Calculated properties

Mg2FeCo3 (R-3m) was studied in r²SCAN (remark: metallic, and in good metals electrons carry most of the heat), where its B/G ratio equals 1.80, its longitudinal speed of sound equals 6.03 km s⁻¹, its S-wave velocity VS equals 3.41 km s⁻¹, its Debye sound velocity vD equals 3.79 km s⁻¹, its Debye characteristic temperature equals 473 K and its minimum phonon thermal conductivity equals 1.3 W m⁻¹ K⁻¹. RbPbSbBr6 (P312) was studied in r2SCAN+rVV10, where its electron effective mass in the ab plane equals 0.63 m_0 and its me*[001] equals 1.2 m_0. Rb6Sn5I6F10 (C2/m) was studied in r2SCAN+rVV10, where its shear modulus equals 7.2 GPa, its Young's modulus of elasticity equals 19.2 GPa, its Poisson coefficient equals 0.33, its mass density equals 4.46 g cm⁻³, its bulk modulus equals 18.0 GPa and its universal anisotropy index A^U equals 3.0. Within r2SCAN+rVV10, RbAlSe2 (Fddd) is found to have an energy above hull (E_hull) of 24 meV per atom, an E_coh of 3.83 eV atom⁻¹ and a mass density of 3.64 g cm⁻³. Within r2SCAN shifted to the HSE06 gap, CaBeAsF (P4/nmm) is found to have a calculated blueshift of the absorption onset from the bandgap of 0.96 eV, a photon energy hν at the 10 per micron onset of direct absorption of 3.38 eV, an α_dir(589 nm) of 0.038 per μm and a limiting efficiency of a 0.5-micrometre-thick solar cell based on the direct absorption spectrum of 7.3 %. Within r2SCAN+rVV10, CsTl2CuCl5 (I4/mcm) is found to have a minimum Cu–Cl interatomic distance of 2.25 Å, a minimum Tl–Cl interatomic distance of 3.12 Å and a minimum Cs–Cl interatomic distance of 3.56 Å. Ba2EuTaO6 (R-3) was studied in r²SCAN, where its depth of the other spin channel's band edge below the valence band maximum equals 0.73 eV and its opposite-spin conduction band edge above the CBM equals 3.05 eV. BiSbAs (Cm) was studied in r2SCAN+rVV10, where its mean Bader atomic volume of bismuth equals 29.2 Å^3, its mean Bader atomic volume of antimony equals 29.7 Å^3 and its mean Bader atomic volume of arsenic equals 28.2 Å^3. Within r²SCAN, Sc8AgGa2 (C2/m) is found to have an electron count per formula unit in the interstitial region of 0.32. Within r²SCAN, Ba6Ga2Bi (Immm) is found to have a Ba 5p orbital occupancy per atom of 6.0, a Ba 5p-band center vs. EF (occupied states) of -14.44 eV, a Ga 4s orbital occupancy per atom of 1.6, a Ga 4s-band center vs. EF (occupied states) of -5.38 eV, a Ga 4p orbital occupancy per atom of 3.2 and a Ga 4p-band center vs. EF (occupied states) of -0.81 eV. Within r2SCAN+rVV10, LaY4Te6 (Cmcm) is found to have a ρλ along the worst axis of 160 ×10⁻¹⁶ Ω m². TlHgGaF6 (P312) was studied in r²SCAN, where its F-site Vzz equals -7.91 ×10²¹ V/m² and its η of the EFG at F equals 0.86.